Computed values

## tetragonal SrPb4Se5 (space group P4/mmm)
r2SCAN+rVV10 results
density: 7.45 g/cm³
energy above competing phases: 2 meV/atom
cohesive energy: 3.80 eV/atom

## orthorhombic Li7Si2B18 (space group Amm2)
r²SCAN results
density: 1.97 g/cm³
energy above competing phases: 93 meV/atom
cohesive energy: 5.05 eV/atom
states at Fermi level: 0.09 per eV per atom

## pyrite-type ZnF2
r²SCAN results
density: 5.44 g/cm³
energy above competing phases: 33 meV/atom
cohesive energy: 3.63 eV/atom
measured: ZnF2 (P42/mnm): cohesive energy = 3.63 eV per atom (heats of formation); ZnF2 (tetragonal, P42/mnm): density = 4.9 g/cm³

## tetragonal GaAl2Bi2 (space group I-4)
r²SCAN results
density: 5.87 g/cm³
energy above competing phases: 140 meV/atom
cohesive energy: 2.79 eV/atom
states at Fermi level: 0.48 per eV per atom

## hexagonal LiBa2Zr(PO4)3 (space group P6_3)
r²SCAN results
density: 3.99 g/cm³
energy above competing phases: 15 meV/atom
cohesive energy: 5.94 eV/atom

## orthorhombic SnBrF (space group P2_12_12_1)
r²SCAN results
density: 4.66 g/cm³
energy above competing phases: -3 meV/atom
cohesive energy: 3.46 eV/atom

## MgSnAsP (space group Cc)
r²SCAN results
density: 3.93 g/cm³
energy above competing phases: 2 meV/atom
cohesive energy: 3.22 eV/atom

## AlTa3N6 (space group Ia-3)
r²SCAN results
density: 9.77 g/cm³
energy above competing phases: 89 meV/atom
cohesive energy: 6.88 eV/atom

## orthorhombic Sr18PdTi6Ge2O36 (space group Fmmm)
r²SCAN results
density: 5.26 g/cm³
energy above competing phases: 21 meV/atom
cohesive energy: 5.82 eV/atom

## monoclinic V6C5 (space group C2/m)
r²SCAN results
density: 5.70 g/cm³
energy above competing phases: -22 meV/atom
cohesive energy: 6.67 eV/atom
states at Fermi level: 0.56 per eV per atom

## monoclinic Mg2CdV2O8 (space group P2_1/c)
r²SCAN results
density: 3.87 g/cm³
energy above competing phases: 56 meV/atom
cohesive energy: 5.33 eV/atom

## triclinic MnVO4 (space group P-1)
r2SCAN+U results
density: 4.63 g/cm³
energy above competing phases: 21 meV/atom

## CdSiP2 chalcopyrite
r²SCAN results
density: 3.96 g/cm³
energy above competing phases: -114 meV/atom
cohesive energy: 3.42 eV/atom
measured: density = 4 g/cm³ (chalcopyrite)

## hexagonal BaC18H (space group P-6)
r²SCAN results
density: 2.94 g/cm³
cohesive energy: 7.15 eV/atom
states at Fermi level: 0.109 per eV per atom

## orthorhombic TaOsP (space group Pnma)
r²SCAN results
density: 15.70 g/cm³
energy above competing phases: 63 meV/atom
cohesive energy: 7.11 eV/atom
states at Fermi level: 0.21 per eV per atom

## SrAl3 (space group R-3m)
r²SCAN results
density: 3.19 g/cm³
energy above competing phases: 42 meV/atom
cohesive energy: 3.38 eV/atom
states at Fermi level: 0.43 per eV per atom